Within r2SCAN meta-GGA, the ZrNi2Al5(001) surface [I4/mmm, #139] (outermost layer ZrAl, subsurface 2 Al) is found to have a work function φ of 4.20 eV. the La2Ir3Sb4(001) surface [Pnma, #62] (outermost layer Sb (out of IrSb), subsurface half a plane of La, Ir (out of IrSb), Sb, La, IrSb2, Ir, Ir, IrSb2, La, Sb, IrSb, 2 La, IrSb and Sb) was studied in r2SCAN meta-GGA, where its work function φ equals 4.09 eV.